Simulation summary

Formula & Space group & Case & Functional & Remark & Result \\
\hline
TlScSe2 & R-3m & (0001) surface & DFT (r2SCAN) & - & surface energy 0.19 J/m² \\
tetragonal Zr₄Mo & I4/m & - & r2SCAN, from the optical spectrum & - & plasma energy of the free electrons 4.21 eV \\
C40 VSi₂ & - & - & DFT (r2SCAN) & the magnetic order is undecided & magnetic moment 0.06 μB per atom \\
orthorhombic BeSi₂O₅ & Ccc2 & - & hybrid DFT (HSE06) & - & theoretical band gap 7.65 eV \\
LaNiGe3 & I4mm & - & DFT (PBEsol) & - & formation energy -0.69 eV per atom \\
tetragonal MgIn₂O₄ & P4₁22 & wavelength: 266, thickness: 1200, diameter: 40, bias: 3, gap: HSE06, bands: semilocal & HSE06, with r2SCAN's spin-orbit correction & - & theoretical band gap in the photodiode 3.05 eV \\
triclinic Li₆Cd₅SnSb₄ & P1 & (102̄) slab & r2SCAN+rVV10 & - & surface energy 0.59 J/m² \\
orthorhombic HgGaAlGeAs₄ & P222 & (011) slab & DFT (r2SCAN) & - & surface energy 0.60 J/m² \\